DFT results

Formula & Case & Theory & Remark & Result \\
\hline
β-Si$_3$N$_4$(0001) with 6.0 nm⁻² surface Si–H species and 6.0 nm⁻² NH & one impact of a neutral 25 eV Ar atom, perpendicular incidence, target point 0.1 Å from the highest Si, line 0.90 Å from H lying 1.0 Å above the top and 0.10 Å from Si lying 0.1 Å below the top, substrate at 0 K, depth zero at the host's highest atom and negative above it & r2SCAN molecular dynamics & one trajectory, not a mean & projectile–nearest-atom separation at 1.2 fs 2.96 Å; projectile–nearest-atom separation at 7.1 fs 2.38 Å; projectile–nearest-atom separation at 13 fs 1.97 Å; projectile–nearest-atom separation at 18.9 fs 2.05 Å; projectile–nearest-atom separation at 26.3 fs 1.58 Å; projectile–nearest-atom separation at 28.4 fs 1.54 Å \\
initially bare TiN(100), after adding 8.4 Cl per nm² & one impact of a neutral 25 eV Ar atom, incident normally, aim point 0.1 Å from the uppermost atom, Cl, path passing Cl 2.2 Å above the top at 0.10 Å and Ti at the top at 0.10 Å, slab at 0 K, depth is distance below the host's highest atom, negative above it & r2SCAN molecular dynamics & one trajectory, not a mean & projectile–nearest-atom separation at 1.2 fs 3.67 Å; projectile–nearest-atom separation at 7.1 fs 3.02 Å; projectile–nearest-atom separation at 13.1 fs 2.38 Å; projectile–nearest-atom separation at 19.4 fs 1.80 Å; projectile–nearest-atom separation at 26.1 fs 1.59 Å; projectile–nearest-atom separation at 35.5 fs 2.05 Å \\
pristine Si$_{0.5}$Ge$_{0.5}$(100) in the p(2×2) asymmetric-dimer configuration & one impact of a neutral 50 eV Ar atom, 75° from the surface normal, b = 1.37 Å from Ge (1.4 Å below top) and b = 1.78 Å from Si (0.9 Å below top), T$_{slab}$ = 0 K, depth below the uppermost host atom, negative above & r2SCAN molecular dynamics & one trajectory, not a mean & projectile–nearest-atom separation at 25.9 fs 3.71 Å; projectile–nearest-atom separation at 30.1 fs 3.92 Å; projectile–nearest-atom separation at 72 fs 3.04 Å; projectile–nearest-atom separation at 99.5 fs 1.91 Å; projectile–nearest-atom separation at 111 fs 2.67 Å; projectile–nearest-atom separation at 158.6 fs 2.33 Å \\
pristine tungsten (100) surface & one impact of a neutral 25 eV He atom, normal incidence, impact parameters 1.18 and 1.79 Å to two top-layer W atoms, slab at 0 K, depth measured from the topmost host atom, positive inward & r2SCAN molecular dynamics & one trajectory, not a mean & projectile–nearest-atom separation at 12.5 fs 1.36 Å; projectile–nearest-atom separation at 15.3 fs 1.24 Å; projectile–nearest-atom separation at 30.4 fs 1.07 Å; projectile–nearest-atom separation at 46.3 fs 1.31 Å; projectile–nearest-atom separation at 87.4 fs 1.27 Å; projectile–nearest-atom separation at 140.3 fs 1.50 Å \\
HfO$_2$(-111) (monoclinic, clean surface) & one impact of a neutral 50 eV Ar atom, 30° from the surface normal, b = 1.97 Å from O (1.0 Å below top) and b = 0.48 Å from Hf (1.5 Å below top), T$_{slab}$ = 0 K, depth below the uppermost host atom, negative above & r2SCAN molecular dynamics & one trajectory, not a mean & projectile–nearest-atom separation at 0.8 fs 3.67 Å; projectile–nearest-atom separation at 5 fs 3.31 Å; projectile–nearest-atom separation at 9.2 fs 3.05 Å; projectile–nearest-atom separation at 13.4 fs 2.67 Å; projectile–nearest-atom separation at 17.6 fs 2.30 Å; projectile–nearest-atom separation at 21.9 fs 1.95 Å \\